According to HSE12s, the PdCo(11-20) surface (P-6m2) (film 4.0 angstroms in thickness) has a maximum local spin moment of 2.620 Bohr magnetons.

At the HSE06 hybrid DFT level, a (001) film of Rh3Ni4 (about 12 Å thick ({100} on the underlying cubic axes), with Co for the outermost Rh) shows a net spin moment of 1.3 μ_B/atom.

According to r2SCAN meta-GGA, AlGa2InO6 (R-3) has an average electron effective mass of 0.29 m_e.

According to MS-PBEl, TiS5 (Cmcm) has a computed band-gap energy of 0.0 eV.

According to r²SCAN+D3(BJ), the (100) surface of K2CaSn2S4 (C2/m) (13.0 Å film) has a computed smallest direct gap of 1.494 eV.

At the r2SCAN meta-GGA level, Al4Cu4TeSe3S4 (P1) shows an average electron effective mass of 0.23 m_e.

According to r2SCAN meta-GGA, a neutral silver-site vacancy in Al3Ag2 (R-3m) (35-site supercell) has a N(E) within ~0.4 eV of EF of 0.299 states/eV per atom.

At the LAK level, NaSbS2 (C2/m) (remark: doubtful) shows a harmonic mean of the directional hole effective masses of 0.840 m_e.